We ran PBEsol on a (010)-oriented K2Li2HfSe4 surface in C2/m (d_slab = 6.0 Å) and found that its surface formation energy is 0.58 J/m^2.

When a (010)-oriented Zr2IrPtSi2 surface in Pmn21 (d_slab = 13.1 Å) is calculated with MACE-MPA-0 (machine-learned potential), the surface formation energy is 2.24 J/m^2.

When the (10-10) surface of Ti3Mo3Al2 in R32 (8.1 Å film) is calculated with SevenNet-0 (machine-learned potential), the surface formation energy is 2.07 J/m^2.

When the (101) surface of rubidium hexaiodopalladate(IV) (Rb2PdI6) in I4/m (d_slab = 6.3 Å) is calculated with PBEsol, the surface formation energy is 0.09 J/m^2.

We ran HSE12 on a (110)-oriented Sr4RhAg2 surface in C2/m (d_slab = 8.8 Å) (remark: doubtful: it includes the strain energy of another functional's geometry) and found that its surface formation energy is 0.56 J/m^2.

We ran PBEsol on a (10-10)-oriented Zr3Ir2PdAl3 surface in P-62m (d_slab = 6.2 Å) and found that its surface formation energy is 2.31 J/m^2.

When the (0001) surface of Au2Ag3 in R-3m (11.8 Å film) is calculated with r2SCAN, the surface formation energy is 1.06 J/m^2.

When a (010)-oriented Ge2STe surface in P21/m (d_slab = 8.0 Å) is calculated with PBEsol, the surface formation energy is 0.24 J/m^2.

We ran PET-OMat-S+D3(BJ) (machine-learned potential) on the (001) surface of SrCa2Te3 in Immm (20.4 Å film) and found that its surface formation energy is 0.86 J/m^2.

We ran HISS on a (10-10)-oriented Sc3Pd2In3 surface in P-62m (d_slab = 6.4 Å) (remark: doubtful: it includes the strain energy of another functional's geometry) and found that its surface formation energy is 1.56 J/m^2.

When a (11-20)-oriented KLi2LuSb2 surface in P-3m1 (d_slab = 6.9 Å) is calculated with rMS-RPBEl (remark: doubtful: it includes the strain energy of another functional's geometry), the surface formation energy is 0.42 J/m^2.

We ran HSE06 on a (010)-oriented VWMo2Si8 surface in Cmm2 (d_slab = 11.7 Å) (remark: doubtful: it includes the strain energy of another functional's geometry) and found that its surface formation energy is 2.65 J/m^2.

We ran PBEsol on a (110)-oriented WIr2Al surface in P4/mmm (d_slab = 4.0 Å) and found that its surface formation energy is 3.06 J/m^2.

When a (100)-oriented BaZnBiSb surface in I4/mmm (d_slab = 6.8 Å) is calculated with r2SCAN, the surface formation energy is 0.58 J/m^2.

When the (110) surface of TaOsSb in F-43m (10.9 Å film) is calculated with r2SCAN, the surface formation energy is 2.13 J/m^2.

When a (110)-oriented Pt2Ni3 surface in I4/mmm (d_slab = 5.7 Å) is calculated with r2SCAN, the surface formation energy is 2.19 J/m^2.

We ran HISS on a (110)-oriented MgNi2Al surface in Fm-3m (d_slab = 4.1 Å) (remark: doubtful: it includes the strain energy of another functional's geometry) and found that its surface formation energy is 1.38 J/m^2.

We ran r2SCAN on a (110)-oriented YHfIr2 surface in P4/mmm (d_slab = 9.1 Å) and found that its surface formation energy is 1.65 J/m^2.

We ran HSE06 on the (11-20) surface of LaPbSbO6 in P312 (8.2 Å film) and found that its surface formation energy is 1.13 J/m^2.

We ran HSE06 on a (110)-oriented CsRbBr2F2 surface in I4mm (d_slab = 11.8 Å) and found that its surface formation energy is 0.07 J/m^2.

We ran PBEsol on a (11-20)-oriented Ba2TlPCl2 surface in P-6m2 (d_slab = 4.4 Å) and found that its surface formation energy is 0.35 J/m^2.

We ran GAM on a (010)-oriented Sr3Cu2O5 surface in Immm (d_slab = 7.8 Å) (remark: doubtful: it includes the strain energy of another functional's geometry) and found that its surface formation energy is 0.79 J/m^2.

We ran r2SCAN+SOC on a (11-20)-oriented SrPd2In surface in R-3m (d_slab = 11.5 Å) and found that its surface formation energy is 0.97 J/m^2.

When the (101) surface of Ti2VGe2 in P4/mbm (7.7 Å film) is calculated with HSE06 (remark: doubtful: it includes the strain energy of another functional's geometry), the surface formation energy is 2.26 J/m^2.

We ran optB88-vdW on a (11-20)-oriented VMoC surface in P3m1 (d_slab = 4.4 Å) (remark: doubtful: it includes the strain energy of another functional's geometry) and found that its surface formation energy is 3.57 J/m^2.

When the (001) surface of TiV3 in Cmcm (4.2 Å film) is calculated with PBEsol, the surface formation energy is 2.28 J/m^2.

We ran r2SCAN on the (100) surface of bismuth orthophosphate (BiPO4) in Cmcm (d_slab = 7.0 Å) and found that its surface formation energy is 0.44 J/m^2.

When the (0001) surface of Co in P6/mmm (10.4 Å film) is calculated with MEAM (force field), the surface formation energy is 1.88 J/m^2. Experimentally, Co (phase not stated) has a mean surface energy of 1.95 J/m² (at melting point).

When a (100)-oriented AcZnPO surface in P4/nmm (d_slab = 10.2 Å) is calculated with PBEsol+U (remark: doubtful: it includes the strain energy of another functional's geometry), the surface formation energy is 0.95 J/m^2.

We ran r2SCAN+SOC on a (110)-oriented LaScAgGa surface in F-43m (d_slab = 7.6 Å) and found that its surface formation energy is 0.99 J/m^2.

When a (110)-oriented TlCuHfS3 surface in Cmcm (d_slab = 3.5 Å) is calculated with vdW-DF3-opt2 (remark: doubtful: it includes the strain energy of another functional's geometry), the surface formation energy is 0.96 J/m^2.

When a (100)-oriented LaRhNP surface in P4/nmm (d_slab = 5.8 Å) is calculated with PBEsol, the surface formation energy is 1.53 J/m^2.